Computed values

When Gd incorporated on the Mg sublattice in ordered Mg0.5Zn0.5Se [P-4m2, tetragonal] (an ordered alloy) is calculated with HSE06 hybrid DFT, the nearest-neighbour distance d_NN of Gd (neighbour: Se), charge +1 is 2.72 angstrom and the distance of the Gd atom from the lattice site, charge +1 is 0.02 angstrom.
We ran r2SCAN meta-GGA on Gd on Mg's site in MgZn3Se4 [P-43m] (an ordered alloy) and found that its nearest-neighbour distance d_NN of Gd (neighbour: Se), charge +1 is 2.72 angstrom and its distance of the Gd atom from the lattice site, charge +1 is 0.01 angstrom.